First-principles data

* Au2P2SeS3 (Cm): optB88-vdW (remark: doubtful: the cell and its end members may not have kept one structure) AuPS₂–AuPSe₂ mixing energy (Pm endmembers as reference) 19.39 meV per atom
* AuPSeS (P1): HSE06+D3(BJ) (remark: doubtful: it includes the strain energy of another functional's geometry) AuPS₂–AuPSe₂ mixing energy (Pm endmembers as reference) 1.316 meV per atom